{"compound": "reaction Rh(acac)(cod)* → Rh(cyclo[CCH2CH2CHCHCH2CH2CH])(acac)* + H* on Rh(211) precovered with 4.5 Si per nm²", "system": "1.78 nm² cell, acac: acetylacetonate, cod: 1,5-cyclooctadiene", "method": "harmonic transition-state theory on rev-vdW-DF2", "remark": "this method missed its lab check on clean surfaces' barriers; may be too fast, as any rise to the separated fragments isn't counted", "log10 of the rate constant of the forward reaction in s⁻¹ at 200 °C": 9.2, "log10 of the rate constant of the forward reaction in s⁻¹ at 300 °C": 9.9, "log10 of the rate constant of the forward reaction in s⁻¹ at 400 °C": 10.5, "log10 of the reactive sticking coefficient at 300 °C": 0.0}
{"compound": "Al(C2H5)3* → Al(C2H5)2* + C2H5* on the (110) face of RhAl, Al/Rh-terminated, with 5.9 Cl nm⁻² preadsorbed", "system": "slab cell with a surface area of 1.01 nm²", "method": "harmonic transition-state theory on RPBE//rev-vdW-DF2", "remark": "the layer rearranges into a higher form than its reference, and a lower one may exist; it may split as it lands; the saddle has no imaginary mode on a rigid slab; may be too fast, as any rise to the separated fragments isn't counted; the reactant is unbound in this method, so this means little", "log10 of the rate constant of the forward reaction in s⁻¹ at 200 °C": 10.1, "log10 of the rate constant of the forward reaction in s⁻¹ at 300 °C": 10.5, "log10 of the rate constant of the forward reaction in s⁻¹ at 400 °C": 10.8}
{"compound": "reaction CH3CH2OH* + O* → CH3CH2O* + OH* on Mo(110) precovered with 10.7 O per nm²", "system": "slab cell with a surface area of 1.12 nm²", "method": "harmonic transition-state theory on RPBE//rev-vdW-DF2", "remark": "the layer has a lower arrangement that the search missed; the layer rearranges into a higher form than its reference, and a lower one may exist", "log10(kf/s⁻¹) at 200 °C, per site at unit coverages": 3.9, "log10(kf/s⁻¹) at 300 °C, per site at unit coverages": 5.4, "log10(kf/s⁻¹) at 400 °C, per site at unit coverages": 6.4, "log10 of the reverse reaction rate per site in s⁻¹ at unit coverages and 300 °C": 2.9}
{"compound": "the reaction Zr(C2H5)Cl3* → Zr(C2H4)Cl3* + H* on Al-terminated D023-ZrAl3(110)", "method": "harmonic transition-state theory on r²SCAN+rVV10//rev-vdW-DF2", "remark": "the same calculation in rev-vdW-DF2 missed its lab check on barriers; the barrier may be too low, as DFT didn't follow the whole path", "log10 of the rate constant of the forward reaction in s⁻¹ at 200 °C": 6.9, "log10 of the rate constant of the forward reaction in s⁻¹ at 300 °C": 8.0, "log10 of the rate constant of the forward reaction in s⁻¹ at 400 °C": 8.7, "log10 of the reverse reaction rate per site in s⁻¹ at unit coverages and 300 °C": 6.9}
{"compound": "SiH3CH3* → SiH2CH3* + H* on tetragonal MoSi2(112), Si-terminated, 4.0 N(CH3)2 nm⁻² precoverage", "system": "slab cell with a surface area of 1.24 nm²", "method": "harmonic transition-state theory on RPBE//rev-vdW-DF2", "remark": "the barrier may be too high, as the path starts above the reactants' lowest state; the saddle has no imaginary mode on a rigid slab; the barrier may be too low, as DFT didn't follow the whole path; the reactant is unbound in this method, so this means little", "log10 of the rate constant of the forward reaction in s⁻¹ at 200 °C": -8.3, "log10 of the rate constant of the forward reaction in s⁻¹ at 300 °C": -5.0, "log10 of the rate constant of the forward reaction in s⁻¹ at 400 °C": -2.7}
{"compound": "cyclo[CH(SiH)CHCHCHCH]* decomposition to (Cp)* and SiH* over Si-terminated HfSi(210) (indexed with b < c < a)", "method": "harmonic transition-state theory on rev-vdW-DF2", "remark": "this method missed its lab check on barriers", "log10 of the rate constant of the forward reaction in s⁻¹ at 200 °C": 7.7, "log10 of the rate constant of the forward reaction in s⁻¹ at 300 °C": 8.7, "log10 of the rate constant of the forward reaction in s⁻¹ at 400 °C": 9.4, "log10 of the reverse reaction rate per site in s⁻¹ at unit coverages and 300 °C": 5.2}
{"compound": "splitting of Al(CH3)3Cl* into Al(CH3)2Cl* and CH3* on the Ni2Al3(10-11) surface with aluminum as the outermost layer", "method": "harmonic transition-state theory on r²SCAN+rVV10//rev-vdW-DF2", "remark": "the same calculation in rev-vdW-DF2 missed its lab check on barriers; no saddle, as the path falls straight to the products", "log10 of the rate constant of the forward reaction in s⁻¹ at 200 °C": 10.9, "log10 of the rate constant of the forward reaction in s⁻¹ at 300 °C": 10.9, "log10 of the rate constant of the forward reaction in s⁻¹ at 400 °C": 10.9, "log10 of the reverse reaction rate per site in s⁻¹ at unit coverages and 300 °C": 3.8}
{"compound": "reaction HfHCpN* → HfH(Cp)* + N* on Hf/N-terminated HfN(100)", "method": "harmonic transition-state theory on r²SCAN+rVV10//rev-vdW-DF2", "remark": "the same calculation in rev-vdW-DF2 missed its lab check on barriers", "log10 of the rate constant of the forward reaction in s⁻¹ at 200 °C": -18.0, "log10 of the rate constant of the forward reaction in s⁻¹ at 300 °C": -12.6, "log10 of the rate constant of the forward reaction in s⁻¹ at 400 °C": -8.8, "log10 of the reverse reaction rate per site in s⁻¹ at unit coverages and 300 °C": 8.8}
{"compound": "*MoO2(HBr)(NH2)Br → *MoO2(NH2)Br + *HBr on β-Mo2N(001) (Mo/N-terminated)", "method": "harmonic transition-state theory on RPBE//rev-vdW-DF2", "remark": "the program warned about an electronic state; no saddle was found on the path", "log10 of the rate constant of the forward reaction in s⁻¹ at 200 °C": 13.0, "log10 of the rate constant of the forward reaction in s⁻¹ at 300 °C": 13.1, "log10 of the rate constant of the forward reaction in s⁻¹ at 400 °C": 13.1, "log10 of the reverse reaction rate per site in s⁻¹ at unit coverages and 300 °C": 13.0}
{"compound": "reaction Ir(C2H4)2(Cp)* + O* → Ir(cyclo[CCHCHCHCH])(C2H4)2* + OH* on Ir(111) precovered with 7.4 O per nm²", "system": "slab cell with a surface area of 1.61 nm²", "method": "harmonic transition-state theory on RPBE//rev-vdW-DF2", "remark": "may be too fast, as any rise to the separated fragments isn't counted", "log10(kf/s⁻¹) at 200 °C, per site at unit coverages": 6.5, "log10(kf/s⁻¹) at 300 °C, per site at unit coverages": 7.8, "log10(kf/s⁻¹) at 400 °C, per site at unit coverages": 8.7}
{"compound": "reaction AlH3(N(CH3)3)* → AlH3* + N(CH3)3* on Al-terminated RuAl(100) precovered with 2.5 acac per nm²", "system": "1.61 nm² cell, acac: acetylacetonate", "method": "harmonic transition-state theory on rev-vdW-DF2", "remark": "this method missed its lab check on clean surfaces' barriers; the barrier may be too high, as the path starts above the reactants' lowest state; may be too fast, as any rise to the separated fragments isn't counted", "log10 of the rate constant of the forward reaction in s⁻¹ at 200 °C": 4.0, "log10 of the rate constant of the forward reaction in s⁻¹ at 300 °C": 5.7, "log10 of the rate constant of the forward reaction in s⁻¹ at 400 °C": 7.0, "log10 of the probability of reaction per impinging gas molecule at 300 °C, provided the layer does not block it": 0.0}
{"compound": "the reaction Al(CH3)2Cl* → Al(CH3)2* + Cl* on Al-terminated Al3Ti(110) precovered with 15.0 F per nm²", "system": "1.4 nm² cell", "method": "harmonic transition-state theory on r²SCAN+rVV10//rev-vdW-DF2", "remark": "the same calculation in rev-vdW-DF2 missed its lab check on clean surfaces' barriers; the surface itself rearranges; the layer rearranges into a higher form than its reference, and a lower one may exist; the layer has a lower arrangement that the search missed; may include a further rebuilding of the surface; only an estimate, as no saddle converged; may be too fast, as any rise to the separated fragments isn't counted", "log10 of the rate constant of the forward reaction in s⁻¹ at 200 °C": 12.4, "log10 of the rate constant of the forward reaction in s⁻¹ at 300 °C": 12.4, "log10 of the rate constant of the forward reaction in s⁻¹ at 400 °C": 12.4}
{"compound": "surface step Ti(CH3)2* → Ti(CH3)* + CH3* on silicon/titanium-terminated C54-TiSi2(131), cell axes a < b < c", "method": "harmonic transition-state theory on rev-vdW-DF2", "remark": "this method missed its lab check on barriers; the surface itself rearranges; no saddle was found on the path", "log10 of the rate constant of the forward reaction in s⁻¹ at 200 °C": 1.3, "log10 of the rate constant of the forward reaction in s⁻¹ at 300 °C": 3.6, "log10 of the rate constant of the forward reaction in s⁻¹ at 400 °C": 5.3, "log10 of the reverse reaction rate per site in s⁻¹ at unit coverages and 300 °C": 12.1}
{"compound": "dissociation of WCl6* into WCl5* and Cl* on the Si-terminated (112) surface of tetragonal WSi2 precovered with 14.5 Si/nm²", "system": "slab cell with a surface area of 1.24 nm²", "method": "harmonic transition-state theory on rev-vdW-DF2", "remark": "this method missed its lab check on clean surfaces' barriers; the layer rearranges into a lower form than its reference; an adsorbed state may be short-lived; the search may have missed a lower arrangement of the layer", "log10 of the rate constant of the forward reaction in s⁻¹ at 200 °C": 11.7, "log10 of the rate constant of the forward reaction in s⁻¹ at 300 °C": 11.9, "log10 of the rate constant of the forward reaction in s⁻¹ at 400 °C": 12.0}
{"compound": "the reaction Ni(dmap)2* → Ni(CH3N(CH3)CH2C(CH3)O)(dmap)* + H* on Ni/Si-terminated NiSi(111) precovered with 2.6 Si per nm²", "system": "1.54 nm² cell, dmap: 1-dimethylamino-2-propoxide", "method": "harmonic transition-state theory on RPBE//rev-vdW-DF2", "remark": "the barrier may be too high, as the path starts above the reactants' lowest state; may be too fast, as any rise to the separated fragments isn't counted", "log10 of the rate constant of the forward reaction in s⁻¹ at 200 °C": 4.0, "log10 of the rate constant of the forward reaction in s⁻¹ at 300 °C": 5.6, "log10 of the rate constant of the forward reaction in s⁻¹ at 400 °C": 6.7, "log10 of the reactive sticking coefficient at 300 °C": -10.7}
{"compound": "reaction SiH2Cl2* → SiHCl2* + H* on Si-terminated PtSi(011) (axes b < a < c) precovered with 4.4 PF3 per nm²", "system": "slab cell with a surface area of 1.58 nm²", "method": "harmonic transition-state theory on RPBE//rev-vdW-DF2", "remark": "the layer has a lower arrangement that the search missed; the barrier may be too high, as the path starts above the reactants' lowest state; the layer rearranges into a higher form than its reference, and a lower one may exist; the search may have missed a lower arrangement of the layer", "log10 of the rate constant of the forward reaction in s⁻¹ at 200 °C": -8.6, "log10 of the rate constant of the forward reaction in s⁻¹ at 300 °C": -5.1, "log10 of the rate constant of the forward reaction in s⁻¹ at 400 °C": -2.6, "log10 of the probability of reaction per impinging gas molecule at 300 °C, provided the layer does not block it": -22.0}